[r2SCAN] Mg₂ScBa (P4/mmm, tetragonal): mean atoms-in-molecules (AIM) basin volume for Ba = 34.2 Å^3, mean atoms-in-molecules (AIM) basin volume for Sc = 21.8 Å^3, mean atoms-in-molecules (AIM) basin volume for Mg = 33.7 Å^3
[r2SCAN] Au₃PtBa₇ (Cm, monoclinic): mean atoms-in-molecules (AIM) basin volume for Ba = 37.0 Å^3, mean atoms-in-molecules (AIM) basin volume for Pt = 44.3 Å^3, mean atoms-in-molecules (AIM) basin volume for Au = 49.1 Å^3